{"compound": "amorphous InGaZnO4 (cooled at 270 K/ps)", "system": "O atom (bonded to 2 In and 1 Ga; 3.62 Å from the defect) at an O vacancy (charge 0; the missing O was bonded to 2 In and 1 Ga; nearest metals In at 1.7 Å, In at 2.1 Å, Ga at 2.4 Å, Ga at 3.1 Å and Ga at 3.4 Å)", "method": "r2SCAN", "remark": "such values missed their lab check; a learned potential made the glass; the structure isn't a minimum in HSE06", "¹⁷O QCC (C_Q) [MHz]": 5.51, "EFG asymmetry parameter η": 0.12}